First-principles data

monoclinic CrNaO6Ti2 (Cm); r²SCAN+U; heat of formation -2.84 eV/atom
trigonal Ba2Ca2LiN3 (P3m1); rev-vdW-DF2; theoretical density 3.99 g/cc; DOS at E_F 0.564 per eV per atom
tetragonal CoO2Rb (I-42d); r²SCAN+rVV10; maximum on-site magnetic moment 2.53 μ_B; J_s 0.00 T; FM stabilisation energy against the most favourable competing order -302.5 meV per magnetic atom
orthorhombic AgCs2PS4 (Fddd); r²SCAN+rVV10; theoretical density 3.55 g/cc; energy relative to the most stable decomposition products 22 meV atom⁻¹; crystal binding energy relative to isolated atoms 3.48 eV/atom
cubic Co4Fe3Ti (Im-3m), transition: Curie; PBE force theorem, mean field; T_C (MFA, magnetic force theorem) 1704 K
orthorhombic AlMgPd (Pnma); DFT (r2SCAN); magnetization M 0.00 Bohr magnetons per atom
monoclinic Cl5FeK3 (C2/c); r²SCAN+U+rVV10; volume 25.2 Å3/atom
trigonal KLi2NbO4 (P3121); the Bethe-Salpeter equation (on r²SCAN's bands); BSE-calculated electron–hole binding energy of the lowest-lying spin-singlet exciton 2.198 eV; energy offset ΔE of the lowest optically bright exciton from the lowest singlet state 458 meV; splitting between the lowest singlet and the first non-dark singlet 145 meV; first bright exciton's total oscillator strength 0.18 per nm³; f_osc (first bright exciton, optimal polarization) 0.3 per nm³; exciton singlet–triplet splitting 190.2 meV